RuLiBr4 [No. 82] by AM05 (remark: doubtful: a missing or small moment may come from starting with too little spin, or none) → largest atomic spin magnetic moment 0.738 Bohr magnetons
Cd3BeS2Se2 [R3m] by r2SCAN+D3(BJ)-ATM → electron effective mass m* 0.16 m0
Au8VNb [No. 65] by DFT-r2SCAN (remark: without LO-TO splitting) → maximum zone-center phonon frequency (no LO-TO splitting) 227 cm-1
Ag3Ga [No. 221] by DFT-PBEsol (remark: doubtful) → average electron speed at the Fermi level 11.46 10⁵ m/s
ordered Ge0.125Si0.875 [No. 38] by DFT-PBEsol → average volume per atom 20.3 Å^3/atom
ordered Cs1.5Li1.5Bi [No. 166] by DFT-r2SCAN → calculated lowest direct bandgap 1.408 eV
Ta2Si3C5 [No. 156] by DFT-HSE06 → calculated bandgap 0.00 eV
Sr2GeSe4 [No. 40] by DFT-PBEsol → formation energy from the elements -1.31 eV atom⁻¹
PbSi3Ge4 [R3m], -2.25% biaxial strain in the (0001) plane by DFT-HSE06 → electronic DOS in a window of about ±0.2 eV centered on the Fermi energy 0.118 states/eV per atom, E_strain 11.78 meV/atom, direction-averaged in-plane stress σip (positive for tension) -3.615 GPa
ordered Al0.5Ga1.5CO [No. 42] by MS2 (remark: doubtful: it includes the strain energy of another functional's geometry) → ΔE_mix vs. P-4m2 Al2CO and P-4m2 Ga2CO -13.12 meV/atom
RbCu3S2 [C2/m] by PET-OMat-S (machine-learned potential) → lowest zone-centre optic mode frequency (negative when imaginary) 47.97 cm-1
CuSbN2 [I-42d] by GAM → lowest zone-centre optic mode frequency (negative when imaginary) 73.01 cm-1